Simulation summary

RuTi (Pm-3m), Sb in solid solution, rich limits set by the pure elements or spontaneous vacancies, ignoring other compounds
functional: PBEsol on r²SCAN geometries
remark: the same calculation in r2SCAN missed its lab check
activation energy for Ti-vacancy-mediated diffusion at equilibrium under Ru-rich conditions, referenced to the most stable site: 4.67 eV
activation energy for Ti-vacancy-mediated diffusion at equilibrium under Ti-rich conditions, referenced to the most stable site: 6.72 eV

titanium monosilicide (Pnma), Re in solid solution, rich limits set by the pure elements or spontaneous vacancies, ignoring other compounds
functional: optB86b-vdW on r²SCAN geometries
remark: the same calculation in r2SCAN missed its lab check
activation energy for Ti-vacancy-mediated diffusion at equilibrium under Ti-rich conditions, referenced to the most stable site: 7.20 eV
activation energy for Ti-vacancy-mediated diffusion at equilibrium under Si-rich conditions, referenced to the most stable site: 4.70 eV

pentatitanium trisilicide (P63/mcm), Bi in solid solution, rich limits set by the pure elements or spontaneous vacancies, ignoring other compounds
functional: PBEsol on r²SCAN geometries
remark: the same calculation in r2SCAN missed its lab check
activation energy for Ti-vacancy-mediated diffusion at equilibrium under Ti-rich conditions, referenced to the most stable site: 8.30 eV
activation energy for Ti-vacancy-mediated diffusion at equilibrium under Si-rich conditions, referenced to the most stable site: 3.73 eV

Ti2N (P42/mnm), dissolved Na, rich limits set by the pure elements or spontaneous vacancies, ignoring other compounds
functional: DFT (r2SCAN)
remark: this method missed its lab check
activation energy for Ti-vacancy-mediated diffusion at equilibrium under Ti-rich conditions, referenced to the most stable site: 5.92 eV
activation energy for Ti-vacancy-mediated diffusion at equilibrium under N-rich conditions, referenced to the most stable site: 3.71 eV

TiSi2 (Cmcm), dissolved Ir, rich limits set by the pure elements or spontaneous vacancies, ignoring other compounds
functional: DFT (r2SCAN)
remark: this method missed its lab check
activation energy for Ti-vacancy-mediated diffusion at equilibrium under Ti-rich conditions, referenced to the most stable site: 10.12 eV
activation energy for Si-vacancy-mediated diffusion at equilibrium under Ti-rich conditions, referenced to the most stable site: 1.45 eV
activation energy for Ti-vacancy-mediated diffusion at equilibrium under Si-rich conditions, referenced to the most stable site: 6.59 eV
activation energy for Si-vacancy-mediated diffusion at equilibrium under Si-rich conditions, referenced to the most stable site: 2.15 eV